Crystal, Space group, System, lab value, Theory, Result
tetragonal germanium disulphide, "I-42d, No. 122", "Na incorporated on the Ge sublattice (NaGe), 1 of 10 replaced", undoped GeS2 (amorphous): optical gap = 3.07 eV, DFT-HSE06, calculated largest energy gap near the Fermi level 1.637 eV; calculated HOMO-LUMO gap 1.637 eV; total spin magnetic moment of the cell 1 Bohr magnetons; max. atomic spin moment m_s 0.335 Bohr magnetons
KOsOBr4, -, "Ba incorporated on the K sublattice (BaK) in a sheet, 1 of 4 replaced", -, rMGGAC, DOS within ~0.4 eV of E_F 0.396 states/eV per atom; spin polarization near the Fermi level -7.39 %; max. atomic spin moment m_s 0.211 Bohr magnetons
CuFeCoGe2, Pmma, -, -, SevenNet-0 (machine-learned potential), bulk modulus K 134 GPa
monoclinic Sc6GeS5, "C2/m, No. 12", "B incorporated on the S sublattice (BS) (site 3 of 3), 1 of 20 replaced", -, DFT-HSE06, DOS within ~0.4 eV of E_F 0.312 states/eV per atom